Computed values

A slab cut parallel to the (101̄1) plane of Ta₇Cr₆ (about 8 Å thick, with cobalt in place of the outermost chromium) was studied in DFT-PBEsol, where its net spin moment equals 0.1 μB/atom. Within HSE06+D3(BJ), an ultrathin sheet of vanadium oxydibromide in Immm, no. 71 (3 ML) is found to have a net spin moment of 0.2 μB/atom. La₂FeCoGe₄ in Pm, no. 6 was studied in DFT (LDA), where its net spin moment equals 0.0 μB/atom. Within DFT-r2SCAN, the (010) surface of In₂MnZr₂Se₆ in C2/m, no. 12 (d_slab = 11.3 Å) is found to have a net spin moment of 0.5 μB/atom. Within DFT-PBEsol, Mg2FeGa3 in Cmcm is found to have a net spin moment of 0.2 μB/atom. Within DFT-PBEsol, the (101̄0) surface of LaVN₂ in P3₁21, no. 152 (d_slab = 16.0 Å) is found to have a net spin moment of 0.1 μB/atom. Within DFT-PBEsol, the (10-10) surface of CoNi2Zn in R-3m (5.8 Å film) is found to have a net spin moment of 0.6 μB/atom. Rh₂Co₂Hg₂AlGa in P4̄m2, no. 115 was studied in SOGGA, where its net spin moment equals 0.1 μB/atom. Within rVV10, an ultrathin sheet of MoVSeTe₃ in C2/m, no. 12 (1L nanosheet) is found to have a net spin moment of 0.2 μB/atom. Within BEEF-vdW, Cs₄RuO₄ in C2/m, no. 12 is found to have a net spin moment of 0.2 μB/atom. A (110) film of CeC2 (about 10 Å thick, with Sr for the outermost Ce) was studied in DFT-PBEsol, where its net spin moment equals 0.1 μB/atom. Nb₄Cr₂RuPd in Pm, no. 6 was studied in DFT-PBEsol, where its net spin moment equals 0.3 μB/atom. The (101̄0) surface of IrCo₄Pt in P3̄m1, no. 164 (d_slab = 11.3 Å) was studied in DFT-PBEsol, where its net spin moment equals 1.3 μB/atom. InCrBF6 in P1 was studied in HLE17, where its net spin moment equals 0.4 μB/atom. Within vdW-DF-C09, TiMnO₄ in I4̄m2, no. 119 is found to have a net spin moment of 0.5 μB/atom. SnNi₂S₃ in P3̄m1, no. 164 was studied in GAM (remark: doubtful: it relaxed to a cell whose proportions differ from the given one's by over 8%), where its net spin moment equals 0.2 μB/atom. Rb₂PuO₂Br₄ in C2/m, no. 12 was studied in DFT-PBEsol, where its net spin moment equals 0.2 μB/atom. Within DFT-HSE06, YFeGe in I4/mmm, no. 139 is found to have a net spin moment of 0.5 μB/atom. The (001) surface of americium(II) iodide in P2₁/c, no. 14 (d_slab = 15.2 Å) was studied in DFT-PBEsol, where its net spin moment equals 2.3 μB/atom. Within r²SCAN+rVV10, ZrFe₄Si₂ in P4₂/mnm, no. 136 is found to have a net spin moment of 1.3 μB/atom. Within PBEsol+SOC, K₃ReH₆ in Fm3̄m, no. 225 is found to have a net spin moment of 0.2 μB/atom. The (112̄0) surface of MoRu₄Co in P6̄m2, no. 187 (d_slab = 4.0 Å) was studied in DFT-HSE06, where its net spin moment equals 0.8 μB/atom. A slab cut parallel to the (001) plane of chromium tetraphosphide (~11 Å thick) was studied in vdW-DF-cx, where its net spin moment equals 0.1 μB/atom. The (100) surface of Co2PtNi3Al6 in P2/m (18.3 Å film) was studied in DFT-HSE06, where its net spin moment equals 0.2 μB/atom.